- Zn₂Ba₃P₄ [C2/m, monoclinic]: r2SCAN unit-cell parameter a 16.58 Å, unit-cell parameter b 4.368 Å, lattice parameter c 7.042 Å, mass density 4.747 g/cc, mean nearest-neighbor separation 2.675 Å, interaxial angle β in the conventional cell 113.8 °
- HgSr₂O₂Cl₂ [C2/m, monoclinic], +0.5% biaxial strain in the (001) plane: r2SCAN (remark: doubtful: two programs disagree under PBEsol) unit-cell parameter a 11.97 Å, shortest Hg–neighbor distance in the first coordination shell 1.989 Å, maximum first-shell Hg–neighbour separation r_max 1.989 Å
- SnCu₂Au₂Sb [I4mm, tetragonal]: r2SCAN unit-cell parameter a 4.211 Å, lattice parameter c 12.48 Å, mass density 11.42 g/cc, mean nearest-neighbor separation 2.688 Å
- SrMoF6 [P312]: r2SCAN unit-cell parameter a 5.391 Å, lattice parameter c 5.355 Å, mass density 3.666 g/cc, mean nearest-neighbor separation 2.019 Å
- Co₈Pd [I4/mmm, tetragonal], +3% biaxial strain in the (001) plane: r2SCAN unit-cell parameter a 7.814 Å, lattice parameter c 3.413 Å, mass density 9.210 g/cc, mean nearest-neighbor separation 2.456 Å, shortest Pd–neighbor distance in the first coordination shell 2.565 Å, maximum first-shell Pd–neighbour separation r_max 2.636 Å
- Pt₂ZnSi₂ [C2/m, monoclinic]: r2SCAN unit-cell parameter a 5.486 Å, unit-cell parameter b 6.837 Å, lattice parameter c 4.507 Å, mass density 10.58 g/cc, mean nearest-neighbor separation 2.459 Å, avg. distance from Pt to its 9 NNs 2.616 Å
- Al2NP [Pmn21], +1.5% biaxial strain in the (001) plane: r2SCAN unit-cell parameter a 3.476 Å, unit-cell parameter b 6.263 Å, lattice parameter c 5.487 Å, mass density 2.751 g/cc, mean nearest-neighbor separation 2.030 Å, shortest Al–neighbor distance in the first coordination shell 1.929 Å
- Ta2Sn [I4/mmm]: r2SCAN unit-cell parameter a 3.543 Å, lattice parameter c 9.064 Å, mass density 14.03 g/cc, mean nearest-neighbor separation 2.896 Å
- VNbO₅ [Pmn2₁, orthorhombic], +2.4% biaxial strain in the (001) plane: r2SCAN unit-cell parameter a 3.788 Å, unit-cell parameter b 4.126 Å, lattice parameter c 12.09 Å, mass density 3.936 g/cc, mean nearest-neighbor separation 1.764 Å, shortest V–neighbor distance in the first coordination shell 1.578 Å
- Ca₆S₅Se [C2/m, monoclinic], at 2 GPa: r2SCAN unit-cell parameter a 6.953 Å, unit-cell parameter b 12.04 Å, lattice parameter c 6.952 Å, mass density 2.903 g/cc, mean nearest-neighbor separation 2.811 Å, shortest Se–neighbor distance in the first coordination shell 2.882 Å
- GaY₄PS₂ [P2/m, monoclinic]: r2SCAN unit-cell parameter a 6.997 Å, unit-cell parameter b 3.937 Å, lattice parameter c 7.011 Å, mass density 4.728 g/cc, mean nearest-neighbor separation 2.817 Å, interaxial angle β in the conventional cell 108.9 °
- Au₃Sr₂Ge [R-3m, rhombohedral]: r2SCAN unit-cell parameter a 5.844 Å, lattice parameter c 13.80 Å, mass density 10.23 g/cc, mean nearest-neighbor separation 3.006 Å, shortest Au–neighbor distance in the first coordination shell 2.853 Å, maximum first-shell Au–neighbour separation r_max 3.406 Å